{"formula": "Ba₂AgAu₃Ge₄", "sg": "No. 115", "xc": "r²SCAN", "real part of the dielectric function at 633 nm": -3.8, "imaginary permittivity ε″ at 633 nm": 12}